Relaxed structures from a DFT study of HNMe2 adsorbed on fluorinated rutile GeO2(110), with 5.6 terminal F and 5.6 bridging F per nm²

They can include metastable forms and reference structures, such as a clean host or a free molecule. Learned potentials proposed many of the starting structures, and made any amorphous part.

A slab (C2F24Ge48H7NO84), relaxed in r2SCAN+rVV10 with the first 78 atoms held:
166
Lattice="10.6193 0 0 3.3333 10.0826 0 0 0 34" pbc="T T F"
F 0.001 0 5
F 2.326 1.68 5
F 4.652 3.361 5
F 6.977 5.042 5
F 9.302 6.722 5
F 11.627 8.402 5
F 6.473 0.841 5.663
F 8.798 2.521 5.663
F 11.123 4.201 5.662
F 2.83 5.882 5.662
F 5.155 7.562 5.662
F 7.481 9.243 5.663
Ge 0 0.001 6.717
Ge 2.326 1.681 6.717
Ge 4.651 3.361 6.717
Ge 6.977 5.042 6.717
Ge 9.302 6.722 6.717
Ge 11.627 8.403 6.717
O 8.725 0.173 6.83
O 4.22 1.508 6.831
O 11.05 1.853 6.83
O 6.546 3.189 6.831
O 2.756 3.534 6.83
O 8.871 4.869 6.831
O 5.082 5.214 6.83
O 11.197 6.55 6.83
O 7.407 6.895 6.83
O 2.903 8.23 6.83
O 9.733 8.575 6.83
O 5.228 9.91 6.83
Ge 5.31 0.001 6.934
Ge 7.635 1.681 6.933
Ge 9.961 3.361 6.933
Ge 1.667 5.042 6.933
Ge 3.992 6.722 6.933
Ge 6.318 8.403 6.933
O 6.473 0.841 8.081
O 8.798 2.521 8.082
O 11.123 4.201 8.081
O 2.829 5.882 8.081
O 5.155 7.562 8.081
O 7.48 9.243 8.081
O 0.001 0 8.687
O 2.326 1.681 8.687
O 4.651 3.361 8.687
O 6.977 5.042 8.687
O 9.302 6.722 8.687
O 11.628 8.402 8.687
Ge 1.163 0.841 9.883
Ge 3.489 2.521 9.883
Ge 5.814 4.201 9.883
Ge 8.139 5.882 9.883
Ge 10.465 7.562 9.883
Ge 12.79 9.243 9.883
O 8.341 0.704 9.957
Ge 6.473 0.841 10.008
O 4.604 0.977 9.957
O 10.666 2.385 9.957
Ge 8.798 2.521 10.009
O 6.93 2.657 9.957
O 2.373 4.065 9.957
Ge 11.123 4.201 10.009
O 9.255 4.338 9.958
O 4.698 5.745 9.957
Ge 2.83 5.882 10.008
O 11.581 6.018 9.957
O 7.023 7.426 9.957
Ge 5.155 7.562 10.008
O 3.287 7.699 9.958
O 9.349 9.106 9.957
Ge 7.481 9.243 10.008
O 5.612 9.379 9.957
O 0 0.001 11.112
O 2.326 1.681 11.112
O 4.651 3.361 11.112
O 6.976 5.042 11.112
O 9.302 6.722 11.112
O 11.627 8.403 11.112
O 6.472 0.839 11.888
O 8.798 2.519 11.888
O 11.125 4.201 11.888
O 2.831 5.882 11.888
O 5.155 7.562 11.889
O 7.481 9.242 11.889
Ge 0.001 0 12.986
O 8.752 0.137 13.046
O 4.194 1.544 13.044
Ge 2.326 1.68 12.986
O 11.077 1.817 13.046
O 6.52 3.224 13.044
Ge 4.651 3.36 12.985
O 2.783 3.497 13.046
O 8.846 4.903 13.041
Ge 6.978 5.042 12.987
O 5.109 5.177 13.047
O 11.171 6.585 13.044
Ge 9.302 6.721 12.987
O 7.434 6.858 13.044
O 2.877 8.266 13.044
Ge 11.628 8.402 12.984
O 9.76 8.538 13.047
O 5.202 9.947 13.045
Ge 5.31 -0.001 13.114
Ge 7.634 1.68 13.112
Ge 9.961 3.361 13.11
Ge 1.669 5.043 13.112
Ge 3.994 6.722 13.114
Ge 6.318 8.402 13.114
O 6.473 0.842 14.314
O 8.799 2.522 14.313
O 11.123 4.201 14.313
O 2.829 5.882 14.314
O 5.156 7.562 14.316
O 7.48 9.242 14.316
O 0.002 0 14.921
O 2.326 1.679 14.921
O 4.651 3.357 14.919
O 6.983 5.04 14.919
O 9.301 6.715 14.919
O 11.631 8.402 14.918
Ge 1.166 0.837 16.064
Ge 3.489 2.518 16.065
Ge 5.812 4.201 16.055
Ge 8.141 5.879 16.078
Ge 10.465 7.564 16.055
Ge 12.793 9.241 16.065
O 8.37 0.667 16.178
O 4.578 1.012 16.18
O 10.693 2.348 16.177
O 6.907 2.69 16.177
O 2.398 4.026 16.178
O 9.232 4.37 16.19
O 4.719 5.709 16.171
O 11.556 6.05 16.177
O 7.052 7.386 16.181
O 3.262 7.735 16.18
O 9.377 9.075 16.171
O 5.589 9.411 16.181
Ge 6.472 0.84 16.278
Ge 8.799 2.516 16.266
Ge 11.128 4.199 16.266
Ge 2.83 5.882 16.278
Ge 5.157 7.559 16.279
Ge 7.483 9.24 16.279
F 0.004 0.002 17.343
F 2.323 1.678 17.343
F 4.65 3.358 17.34
F 6.956 5.031 17.336
F 9.319 6.738 17.336
F 11.63 8.403 17.34
F 6.477 0.845 18.003
F 8.804 2.512 18.001
F 11.129 4.193 18.001
F 2.824 5.879 18.003
F 5.159 7.551 18.003
F 7.489 9.235 18.003
H 9.297 4.276 19.221
N 8.743 5.042 19.581
H 7.1 3.777 19.716
H 10.459 6.207 19.716
C 7.533 4.625 20.243
C 9.518 6.06 20.244
H 6.811 5.445 20.259
H 8.965 7.003 20.261
H 7.721 4.327 21.287
H 9.742 5.787 21.287

A slab (C2F24Ge48H7NO84), relaxed in r2SCAN+rVV10 with the first 78 atoms held:
166
Lattice="10.6193 0 0 3.3333 10.0826 0 0 0 34" pbc="T T F"
F 0.001 0 5
F 2.326 1.68 5
F 4.652 3.361 5
F 6.977 5.042 5
F 9.302 6.722 5
F 11.627 8.402 5
F 6.473 0.841 5.663
F 8.798 2.521 5.663
F 11.123 4.201 5.662
F 2.83 5.882 5.662
F 5.155 7.562 5.662
F 7.481 9.243 5.663
Ge 0 0.001 6.717
Ge 2.326 1.681 6.717
Ge 4.651 3.361 6.717
Ge 6.977 5.042 6.717
Ge 9.302 6.722 6.717
Ge 11.627 8.403 6.717
O 8.725 0.173 6.83
O 4.22 1.508 6.831
O 11.05 1.853 6.83
O 6.546 3.189 6.831
O 2.756 3.534 6.83
O 8.871 4.869 6.831
O 5.082 5.214 6.83
O 11.197 6.55 6.83
O 7.407 6.895 6.83
O 2.903 8.23 6.83
O 9.733 8.575 6.83
O 5.228 9.91 6.83
Ge 5.31 0.001 6.934
Ge 7.635 1.681 6.933
Ge 9.961 3.361 6.933
Ge 1.667 5.042 6.933
Ge 3.992 6.722 6.933
Ge 6.318 8.403 6.933
O 6.473 0.841 8.081
O 8.798 2.521 8.082
O 11.123 4.201 8.081
O 2.829 5.882 8.081
O 5.155 7.562 8.081
O 7.48 9.243 8.081
O 0.001 0 8.687
O 2.326 1.681 8.687
O 4.651 3.361 8.687
O 6.977 5.042 8.687
O 9.302 6.722 8.687
O 11.628 8.402 8.687
Ge 1.163 0.841 9.883
Ge 3.489 2.521 9.883
Ge 5.814 4.201 9.883
Ge 8.139 5.882 9.883
Ge 10.465 7.562 9.883
Ge 12.79 9.243 9.883
O 8.341 0.704 9.957
Ge 6.473 0.841 10.008
O 4.604 0.977 9.957
O 10.666 2.385 9.957
Ge 8.798 2.521 10.009
O 6.93 2.657 9.957
O 2.373 4.065 9.957
Ge 11.123 4.201 10.009
O 9.255 4.338 9.958
O 4.698 5.745 9.957
Ge 2.83 5.882 10.008
O 11.581 6.018 9.957
O 7.023 7.426 9.957
Ge 5.155 7.562 10.008
O 3.287 7.699 9.958
O 9.349 9.106 9.957
Ge 7.481 9.243 10.008
O 5.612 9.379 9.957
O 0 0.001 11.112
O 2.326 1.681 11.112
O 4.651 3.361 11.112
O 6.976 5.042 11.112
O 9.302 6.722 11.112
O 11.627 8.403 11.112
O 6.474 0.84 11.888
O 8.799 2.521 11.888
O 11.124 4.201 11.889
O 2.83 5.882 11.889
O 5.155 7.561 11.888
O 7.481 9.242 11.888
Ge 0 0 12.984
O 8.751 0.136 13.046
O 4.195 1.543 13.042
Ge 2.327 1.681 12.987
O 11.077 1.816 13.047
O 6.52 3.225 13.045
Ge 4.651 3.36 12.987
O 2.783 3.497 13.044
O 8.845 4.905 13.044
Ge 6.977 5.042 12.984
O 5.109 5.177 13.047
O 11.17 6.586 13.045
Ge 9.303 6.722 12.985
O 7.434 6.859 13.045
O 2.876 8.266 13.044
Ge 11.628 8.402 12.986
O 9.759 8.539 13.045
O 5.202 9.946 13.045
Ge 5.31 0 13.109
Ge 7.636 1.682 13.112
Ge 9.962 3.361 13.115
Ge 1.668 5.041 13.114
Ge 3.992 6.721 13.114
Ge 6.316 8.402 13.111
O 6.471 0.841 14.313
O 8.797 2.522 14.315
O 11.124 4.202 14.316
O 2.829 5.881 14.316
O 5.155 7.564 14.314
O 7.481 9.244 14.313
O 2.332 1.68 14.919
O 4.65 3.355 14.919
O 6.98 5.041 14.918
O 9.303 6.722 14.921
O 11.627 8.401 14.921
O 3.333 10.08 14.918
Ge 1.161 0.841 16.055
Ge 3.49 2.519 16.078
Ge 5.814 4.204 16.055
Ge 8.142 5.881 16.065
Ge 10.467 7.559 16.064
Ge 12.79 9.24 16.065
O 8.367 0.666 16.178
O 4.58 1.01 16.19
O 10.687 2.349 16.172
O 6.905 2.689 16.177
O 2.401 4.026 16.181
O 9.23 4.375 16.18
O 4.725 5.715 16.171
O 11.557 6.051 16.181
O 7.052 7.39 16.178
O 3.26 7.734 16.18
O 9.374 9.071 16.178
O 5.589 9.413 16.177
Ge 6.476 0.839 16.266
Ge 8.798 2.522 16.278
Ge 11.125 4.199 16.28
Ge 2.832 5.88 16.28
Ge 5.154 7.563 16.278
Ge 7.481 9.239 16.267
F 2.305 1.671 17.336
F 4.667 3.378 17.335
F 6.979 5.043 17.34
F 9.305 6.725 17.343
F 11.624 8.401 17.343
F 3.332 10.081 17.34
F 6.478 0.833 18.001
F 8.792 2.519 18.003
F 11.127 4.191 18.003
F 2.838 5.875 18.003
F 5.159 7.568 18.003
F 7.486 9.237 18.001
H 4.645 0.917 19.223
N 4.102 1.69 19.584
H 2.443 0.446 19.728
H 5.83 2.837 19.708
C 4.89 2.701 20.24
C 2.889 1.29 20.251
H 2.177 2.119 20.267
H 4.347 3.65 20.259
H 3.077 0.993 21.296
H 5.118 2.429 21.283

A slab (C2F24Ge48H7NO84), relaxed in r2SCAN+rVV10 with the first 78 atoms held:
166
Lattice="10.6193 0 0 3.3333 10.0826 0 0 0 34" pbc="T T F"
F 0.001 0 5
F 2.326 1.68 5
F 4.652 3.361 5
F 6.977 5.042 5
F 9.302 6.722 5
F 11.627 8.402 5
F 6.473 0.841 5.663
F 8.798 2.521 5.663
F 11.123 4.201 5.662
F 2.83 5.882 5.662
F 5.155 7.562 5.662
F 7.481 9.243 5.663
Ge 0 0.001 6.717
Ge 2.326 1.681 6.717
Ge 4.651 3.361 6.717
Ge 6.977 5.042 6.717
Ge 9.302 6.722 6.717
Ge 11.627 8.403 6.717
O 8.725 0.173 6.83
O 4.22 1.508 6.831
O 11.05 1.853 6.83
O 6.546 3.189 6.831
O 2.756 3.534 6.83
O 8.871 4.869 6.831
O 5.082 5.214 6.83
O 11.197 6.55 6.83
O 7.407 6.895 6.83
O 2.903 8.23 6.83
O 9.733 8.575 6.83
O 5.228 9.91 6.83
Ge 5.31 0.001 6.934
Ge 7.635 1.681 6.933
Ge 9.961 3.361 6.933
Ge 1.667 5.042 6.933
Ge 3.992 6.722 6.933
Ge 6.318 8.403 6.933
O 6.473 0.841 8.081
O 8.798 2.521 8.082
O 11.123 4.201 8.081
O 2.829 5.882 8.081
O 5.155 7.562 8.081
O 7.48 9.243 8.081
O 0.001 0 8.687
O 2.326 1.681 8.687
O 4.651 3.361 8.687
O 6.977 5.042 8.687
O 9.302 6.722 8.687
O 11.628 8.402 8.687
Ge 1.163 0.841 9.883
Ge 3.489 2.521 9.883
Ge 5.814 4.201 9.883
Ge 8.139 5.882 9.883
Ge 10.465 7.562 9.883
Ge 12.79 9.243 9.883
O 8.341 0.704 9.957
Ge 6.473 0.841 10.008
O 4.604 0.977 9.957
O 10.666 2.385 9.957
Ge 8.798 2.521 10.009
O 6.93 2.657 9.957
O 2.373 4.065 9.957
Ge 11.123 4.201 10.009
O 9.255 4.338 9.958
O 4.698 5.745 9.957
Ge 2.83 5.882 10.008
O 11.581 6.018 9.957
O 7.023 7.426 9.957
Ge 5.155 7.562 10.008
O 3.287 7.699 9.958
O 9.349 9.106 9.957
Ge 7.481 9.243 10.008
O 5.612 9.379 9.957
O 0 0.001 11.112
O 2.326 1.681 11.112
O 4.651 3.361 11.112
O 6.976 5.042 11.112
O 9.302 6.722 11.112
O 11.627 8.403 11.112
O 6.472 0.839 11.888
O 8.798 2.519 11.888
O 11.125 4.201 11.888
O 2.831 5.881 11.888
O 5.155 7.561 11.889
O 7.481 9.242 11.889
Ge 0.001 0 12.985
O 8.752 0.137 13.046
O 4.194 1.544 13.044
Ge 2.326 1.68 12.985
O 11.077 1.817 13.046
O 6.52 3.224 13.044
Ge 4.651 3.36 12.985
O 2.783 3.497 13.046
O 8.846 4.903 13.041
Ge 6.978 5.041 12.987
O 5.109 5.177 13.047
O 11.171 6.585 13.044
Ge 9.302 6.721 12.987
O 7.434 6.858 13.044
O 2.877 8.266 13.044
Ge 11.628 8.402 12.984
O 9.76 8.538 13.047
O 5.202 9.946 13.045
Ge 5.31 -0.001 13.114
Ge 7.634 1.679 13.112
Ge 9.961 3.361 13.11
Ge 1.669 5.043 13.112
Ge 3.994 6.722 13.114
Ge 6.319 8.401 13.114
O 6.473 0.841 14.314
O 8.799 2.522 14.313
O 11.123 4.201 14.313
O 2.829 5.882 14.314
O 5.156 7.562 14.316
O 7.48 9.242 14.316
O 0.002 -0.001 14.921
O 2.326 1.678 14.921
O 4.651 3.357 14.918
O 6.983 5.04 14.919
O 9.302 6.715 14.919
O 11.632 8.401 14.918
Ge 1.166 0.836 16.064
Ge 3.489 2.518 16.065
Ge 5.813 4.201 16.055
Ge 8.142 5.879 16.078
Ge 10.466 7.563 16.055
Ge 12.793 9.241 16.065
O 8.37 0.667 16.177
O 4.578 1.012 16.18
O 10.693 2.348 16.177
O 6.908 2.69 16.178
O 2.399 4.026 16.177
O 9.232 4.37 16.191
O 4.72 5.709 16.171
O 11.556 6.049 16.178
O 7.052 7.386 16.181
O 3.262 7.734 16.18
O 9.377 9.074 16.171
O 5.589 9.411 16.181
Ge 6.473 0.84 16.278
Ge 8.799 2.516 16.266
Ge 11.128 4.199 16.266
Ge 2.831 5.881 16.278
Ge 5.157 7.559 16.28
Ge 7.483 9.24 16.28
F 0.004 0.002 17.343
F 2.323 1.678 17.343
F 4.65 3.358 17.34
F 6.957 5.031 17.336
F 9.319 6.738 17.336
F 11.63 8.403 17.34
F 6.477 0.845 18.003
F 8.805 2.511 18.001
F 11.131 4.191 18.001
F 2.824 5.879 18.003
F 5.16 7.551 18.003
F 7.49 9.235 18.003
H 9.302 4.271 19.219
N 8.751 5.037 19.584
H 7.103 3.777 19.717
H 10.467 6.201 19.717
C 7.542 4.62 20.248
C 9.529 6.051 20.248
H 6.823 5.443 20.272
H 8.976 6.994 20.273
H 7.733 4.315 21.289
H 9.759 5.773 21.289

A slab (C2F24Ge48H7NO84), relaxed in r2SCAN+rVV10 with the first 78 atoms held:
166
Lattice="10.6193 0 0 3.3333 10.0826 0 0 0 34" pbc="T T F"
F 0.001 0 5
F 2.326 1.68 5
F 4.652 3.361 5
F 6.977 5.042 5
F 9.302 6.722 5
F 11.627 8.402 5
F 6.473 0.841 5.663
F 8.798 2.521 5.663
F 11.123 4.201 5.662
F 2.83 5.882 5.662
F 5.155 7.562 5.662
F 7.481 9.243 5.663
Ge 0 0.001 6.717
Ge 2.326 1.681 6.717
Ge 4.651 3.361 6.717
Ge 6.977 5.042 6.717
Ge 9.302 6.722 6.717
Ge 11.627 8.403 6.717
O 8.725 0.173 6.83
O 4.22 1.508 6.831
O 11.05 1.853 6.83
O 6.546 3.189 6.831
O 2.756 3.534 6.83
O 8.871 4.869 6.831
O 5.082 5.214 6.83
O 11.197 6.55 6.83
O 7.407 6.895 6.83
O 2.903 8.23 6.83
O 9.733 8.575 6.83
O 5.228 9.91 6.83
Ge 5.31 0.001 6.934
Ge 7.635 1.681 6.933
Ge 9.961 3.361 6.933
Ge 1.667 5.042 6.933
Ge 3.992 6.722 6.933
Ge 6.318 8.403 6.933
O 6.473 0.841 8.081
O 8.798 2.521 8.082
O 11.123 4.201 8.081
O 2.829 5.882 8.081
O 5.155 7.562 8.081
O 7.48 9.243 8.081
O 0.001 0 8.687
O 2.326 1.681 8.687
O 4.651 3.361 8.687
O 6.977 5.042 8.687
O 9.302 6.722 8.687
O 11.628 8.402 8.687
Ge 1.163 0.841 9.883
Ge 3.489 2.521 9.883
Ge 5.814 4.201 9.883
Ge 8.139 5.882 9.883
Ge 10.465 7.562 9.883
Ge 12.79 9.243 9.883
O 8.341 0.704 9.957
Ge 6.473 0.841 10.008
O 4.604 0.977 9.957
O 10.666 2.385 9.957
Ge 8.798 2.521 10.009
O 6.93 2.657 9.957
O 2.373 4.065 9.957
Ge 11.123 4.201 10.009
O 9.255 4.338 9.958
O 4.698 5.745 9.957
Ge 2.83 5.882 10.008
O 11.581 6.018 9.957
O 7.023 7.426 9.957
Ge 5.155 7.562 10.008
O 3.287 7.699 9.958
O 9.349 9.106 9.957
Ge 7.481 9.243 10.008
O 5.612 9.379 9.957
O 0 0.001 11.112
O 2.326 1.681 11.112
O 4.651 3.361 11.112
O 6.976 5.042 11.112
O 9.302 6.722 11.112
O 11.627 8.403 11.112
O 6.472 0.841 11.889
O 8.799 2.522 11.889
O 11.123 4.202 11.891
O 2.829 5.883 11.89
O 5.154 7.563 11.89
O 7.479 9.243 11.889
Ge 0.001 0.001 12.983
O 8.751 0.138 13.045
O 4.194 1.545 13.047
Ge 2.326 1.682 12.985
O 11.077 1.818 13.045
O 6.52 3.225 13.047
Ge 4.651 3.362 12.985
O 2.783 3.498 13.046
O 8.844 4.905 13.048
Ge 6.976 5.042 12.986
O 5.108 5.178 13.046
O 11.169 6.586 13.047
Ge 9.301 6.722 12.985
O 7.433 6.858 13.046
O 2.876 8.267 13.048
Ge 11.626 8.403 12.983
O 9.758 8.539 13.046
O 5.202 9.948 13.047
Ge 5.308 -0.001 13.111
Ge 7.637 1.682 13.11
Ge 9.962 3.362 13.115
Ge 1.667 5.042 13.115
Ge 3.992 6.723 13.115
Ge 6.317 8.402 13.115
O 6.473 0.84 14.313
O 8.799 2.52 14.317
O 11.123 4.202 14.319
O 2.829 5.882 14.318
O 5.156 7.562 14.318
O 7.482 9.241 14.317
O 10.62 0.006 14.918
O 2.325 1.687 14.921
O 4.651 3.364 14.922
O 6.975 5.044 14.924
O 9.297 6.722 14.923
O 11.623 8.404 14.917
Ge 1.165 0.844 16.062
Ge 3.487 2.525 16.066
Ge 5.811 4.205 16.066
Ge 8.136 5.882 16.069
Ge 10.462 7.562 16.06
Ge 12.792 9.242 16.052
O 8.363 0.666 16.183
O 4.578 1.015 16.174
O 10.691 2.35 16.184
O 6.905 2.695 16.178
O 2.398 4.033 16.185
O 9.225 4.37 16.19
O 4.722 5.713 16.186
O 11.551 6.056 16.177
O 7.048 7.392 16.187
O 3.26 7.738 16.172
O 9.376 9.074 16.185
O 5.587 9.419 16.178
Ge 6.468 0.845 16.258
Ge 8.798 2.521 16.278
Ge 11.123 4.204 16.282
Ge 2.828 5.885 16.28
Ge 5.153 7.565 16.28
Ge 7.479 9.244 16.279
F 0.003 0.002 17.341
F 2.328 1.683 17.344
F 4.652 3.361 17.345
F 6.973 5.04 17.348
F 9.302 6.725 17.348
F 11.634 8.4 17.341
F 6.456 0.864 17.993
F 8.794 2.486 18.01
F 11.119 4.204 18.006
F 2.817 5.905 18.004
F 5.141 7.579 18.005
F 7.487 9.25 18.006
H 8.006 0.568 19.417
H 10.53 8.162 19.507
H 13.099 8.713 19.471
H 10.206 0.223 20.136
H 9.478 9.462 20.102
N 11.498 9.937 20.116
C 10.442 8.98 20.247
C 12.846 9.473 20.235
H 10.477 8.513 21.234
H 12.996 8.995 21.207

A slab (C2F24Ge48H7NO84), relaxed in r2SCAN+rVV10 with the first 78 atoms held:
166
Lattice="10.6193 0 0 3.3333 10.0826 0 0 0 34" pbc="T T F"
F 0.001 0 5
F 2.326 1.68 5
F 4.652 3.361 5
F 6.977 5.042 5
F 9.302 6.722 5
F 11.627 8.402 5
F 6.473 0.841 5.663
F 8.798 2.521 5.663
F 11.123 4.201 5.662
F 2.83 5.882 5.662
F 5.155 7.562 5.662
F 7.481 9.243 5.663
Ge 0 0.001 6.717
Ge 2.326 1.681 6.717
Ge 4.651 3.361 6.717
Ge 6.977 5.042 6.717
Ge 9.302 6.722 6.717
Ge 11.627 8.403 6.717
O 8.725 0.173 6.83
O 4.22 1.508 6.831
O 11.05 1.853 6.83
O 6.546 3.189 6.831
O 2.756 3.534 6.83
O 8.871 4.869 6.831
O 5.082 5.214 6.83
O 11.197 6.55 6.83
O 7.407 6.895 6.83
O 2.903 8.23 6.83
O 9.733 8.575 6.83
O 5.228 9.91 6.83
Ge 5.31 0.001 6.934
Ge 7.635 1.681 6.933
Ge 9.961 3.361 6.933
Ge 1.667 5.042 6.933
Ge 3.992 6.722 6.933
Ge 6.318 8.403 6.933
O 6.473 0.841 8.081
O 8.798 2.521 8.082
O 11.123 4.201 8.081
O 2.829 5.882 8.081
O 5.155 7.562 8.081
O 7.48 9.243 8.081
O 0.001 0 8.687
O 2.326 1.681 8.687
O 4.651 3.361 8.687
O 6.977 5.042 8.687
O 9.302 6.722 8.687
O 11.628 8.402 8.687
Ge 1.163 0.841 9.883
Ge 3.489 2.521 9.883
Ge 5.814 4.201 9.883
Ge 8.139 5.882 9.883
Ge 10.465 7.562 9.883
Ge 12.79 9.243 9.883
O 8.341 0.704 9.957
Ge 6.473 0.841 10.008
O 4.604 0.977 9.957
O 10.666 2.385 9.957
Ge 8.798 2.521 10.009
O 6.93 2.657 9.957
O 2.373 4.065 9.957
Ge 11.123 4.201 10.009
O 9.255 4.338 9.958
O 4.698 5.745 9.957
Ge 2.83 5.882 10.008
O 11.581 6.018 9.957
O 7.023 7.426 9.957
Ge 5.155 7.562 10.008
O 3.287 7.699 9.958
O 9.349 9.106 9.957
Ge 7.481 9.243 10.008
O 5.612 9.379 9.957
O 0 0.001 11.112
O 2.326 1.681 11.112
O 4.651 3.361 11.112
O 6.976 5.042 11.112
O 9.302 6.722 11.112
O 11.627 8.403 11.112
O 6.472 0.84 11.89
O 8.797 2.52 11.89
O 11.124 4.202 11.89
O 2.831 5.882 11.891
O 5.155 7.562 11.891
O 7.481 9.242 11.891
Ge 0.001 0 12.984
O 8.751 0.138 13.049
O 4.194 1.544 13.049
Ge 2.326 1.681 12.984
O 11.076 1.818 13.049
O 6.519 3.224 13.048
Ge 4.651 3.361 12.983
O 2.782 3.498 13.049
O 8.846 4.904 13.047
Ge 6.976 5.042 12.983
O 11.171 6.586 13.048
Ge 9.302 6.722 12.983
O 7.434 6.858 13.048
O 2.877 8.267 13.048
Ge 11.628 8.403 12.983
O 9.76 8.539 13.05
O 5.202 9.947 13.049
Ge 5.309 0 13.116
Ge 7.633 1.68 13.113
Ge 9.961 3.361 13.109
Ge 1.669 5.043 13.112
O 5.108 5.177 13.05
Ge 3.993 6.723 13.116
Ge 6.318 8.402 13.115
O 6.473 0.842 14.32
O 8.798 2.522 14.317
O 11.122 4.202 14.317
O 2.828 5.882 14.32
O 5.155 7.563 14.321
O 7.48 9.243 14.321
O 0.001 0.001 14.925
O 2.325 1.681 14.925
O 4.649 3.358 14.923
O 6.979 5.04 14.921
O 9.303 6.719 14.921
O 11.631 8.403 14.923
Ge 1.165 0.837 16.067
Ge 3.488 2.518 16.068
Ge 5.811 4.202 16.059
Ge 8.139 5.883 16.065
Ge 10.465 7.565 16.058
Ge 12.793 9.242 16.068
O 8.369 0.67 16.187
O 4.577 1.012 16.188
O 10.691 2.351 16.186
O 6.907 2.693 16.185
O 2.396 4.028 16.188
O 9.23 4.373 16.193
O 4.72 5.709 16.181
O 11.553 6.051 16.185
O 7.051 7.388 16.183
O 3.262 7.735 16.188
O 9.377 9.074 16.181
O 5.588 9.412 16.188
Ge 6.471 0.841 16.28
Ge 8.798 2.518 16.263
Ge 11.126 4.201 16.263
Ge 2.83 5.883 16.28
Ge 5.156 7.561 16.281
Ge 7.482 9.241 16.281
F 0.002 0.003 17.35
F 2.322 1.68 17.35
F 4.651 3.36 17.348
F 6.967 5.037 17.343
F 9.309 6.73 17.343
F 11.628 8.403 17.348
F 6.477 0.849 18.008
F 8.803 2.526 18.005
F 11.117 4.199 18.004
F 2.82 5.881 18.008
F 5.163 7.55 18.007
F 7.49 9.231 18.007
H 9.336 4.224 19.159
H 7.165 3.7 19.716
N 8.82 4.942 19.651
H 10.522 6.118 19.712
H 6.867 5.381 20.23
H 9.025 6.933 20.23
C 7.58 4.551 20.253
C 9.586 5.994 20.251
H 7.722 4.269 21.307
H 9.812 5.769 21.305
